Computed values

According to r2SCAN-D4//ωB97X-D3(BJ), the gas-phase dissociative ionization e⁻ + Htfac → CF3C(OH)CHC(O)CH2⁺ (rearranged) + H + 2 e⁻ (parent molecule: trifluoroacetylacetone (enol)) has a thermochemical threshold energy at 0 K of 12.17 eV. According to r2SCAN-D4/SMD//B3LYP-D4, the aqueous cleavage of the Hf-O bond of Hf(OH)3-OZr(OH)3 (a cluster model of doped or mixed HfO2) by OH⁻ (3 extra explicit H2O, [etchant] = 1 M, hydrolysis pathway) (remark: this method missed its lab check; includes the metal's uptake of water; the metal may hold too few waters; forms with a further bridge, which can be much lower, were left out) has a Gibbs energy of the reactant complex relative to the separated reactants (25 °C) of -100.0 kJ/mol, a Gibbs energy of the transition state relative to the separated reactants (Hf-O breaks, 25 °C) of -55.0 kJ/mol and a Gibbs energy of the product complex relative to the separated reactants (25 °C) of -80.5 kJ/mol. At the LC-ωPBE-D3(BJ)/SMD//B3LYP-D4 level, HF2⁻-mediated Si–Ge bond scission in the SiGe model cluster Si(GeH3)2F-GeH3 in water (1 M etchant, 3 more waters treated explicitly, associative channel) (remark: this method missed its lab check) shows a Gibbs energy of the reactant complex relative to the separated reactants (25 °C) of 26.4 kJ/mol, a Gibbs energy of the first intermediate relative to the separated reactants (adduct, 25 °C) of 25.4 kJ/mol, a Gibbs energy of the second intermediate relative to the separated reactants (with the bond broken and a new group on the center, 25 °C) of 78.6 kJ/mol and a Gibbs energy of the product complex relative to the separated reactants (25 °C) of -67.1 kJ/mol. At the r2SCAN level, N at the Ir(111)/TiN(111) coincidence interface with Ti-terminated TiN (A = 1.02 nm² per solute, coincidence lattice of 16:13 surface meshes, azimuthal rotation 13.9°, TiN strained by 0.8% and 0.8%) (remark: not checked against measurements; an idealized interface, with no sites tried inside the TiN) shows a segregation energy from an interstitial site in bulk Ir (negative if bound) (most stable site) of -2.58 eV. According to r2SCAN-D4/SMD//B3LYP-D4 with 12 explicit outer waters, the aqueous half-reaction [Ru(OH)2(H2O)4]⁺ + H⁺ + e⁻ ⇌ [Ru(OH)(H2O)5]⁺ (remark: the method's mean absolute error on like measurements is 0.30 V) has a standard reduction potential vs SHE of -0.59 V. According to a mean-field microkinetic model on rev-vdW-DF2 (worse than guessing on published processes), the thermal Mo ALD recipe on Mo(110) with the acetylacetonate MoO2(C5H7O2)2 dosed first and N2H4 second (doses: 10 Pa for 2 s then 100 Pa for 10 s, with 5 s purges, acac: acetylacetonate) (remark: this model missed its lab check; the model has no sink for the precursor's carbon, so any that stays limits growth; saturation is unsure, as dense layers rebuild the surface; no growth of Mo, with solid C favoured; that may be false, as this functional puts deposition too far uphill) has a net Mo growth per cycle (200 °C) of 0.00 atoms/nm². At the HSE06 ΔSCF on r2SCAN+rVV10 geometries level, a surface O atom (bonded to Si, and to Ta of the adsorbate; 0.4 Å below the adsorbate-free surface's top heavy atom; one of 3 alike) beside the adsorbed product of the step O-H* + (O)2TaCl3* → (O)3TaCl2* + HCl (earlier: TaCl5 binds at O-H and loses Cl as HCl, then the grafted group loses Cl as HCl to another O-H) on OH-terminated amorphous SiO2 (4.1 OH nm⁻²) (0.69 nm⁻² coverage) (remark: its lab check passed, but had no case like this; one small patch, and a learned potential made the glass; the surface is metastable, as it has a lower form; the product may have lower forms) shows a core-level O 1s binding energy (from the vacuum level of the adsorbate-free surface, calibrated to one measured line) of 537.81 eV and a core-level O 1s binding-energy shift (relative to the substrate's own line) of -0.36 eV. According to CCSD(T)//ωB97X-D3(BJ), the gas-phase dissociative electron attachment e⁻ + V(O)Me3 → VMe3⁻ + O (remark: not checked against measurements; some of this molecule's thresholds have a large triples correction) has a thermochemical threshold energy at 0 K of 6.02 eV.